PBE0-D3(BJ)//ωB97X-D3(BJ) gives gaseous GeOBr2 (name: dibromooxogermanium) (remark: not checked against measurements) an adiabatic IE of 9.88 eV, a vertical first electron affinity of 1.36 eV, an adiabatic EA of 2.68 eV and an anion VDE of 3.72 eV. B2GP-PLYP-D3(BJ)//ωB97X-D3(BJ) gives gaseous ZrF3 (name: zirconium trifluoride) (remark: not checked against measurements) an adiabatic IE of 7.94 eV, a vertical first electron affinity of 0.98 eV, an adiabatic EA of 1.02 eV and an anion VDE of 1.07 eV.